First-principles data

reaction Hf(MeCp)2(CH3)* → Hf(MeCp)2* + CH3* on Si-terminated HfSi(210) (axes b < c < a) / RPBE//rev-vdW-DF2 / activation barrier from the adsorbed reactant 0.97 eV